First-principles data

CuGa₂AsTe₂ in I4̄m2
functional: PBEsol
volume: 25.4 Å³/atom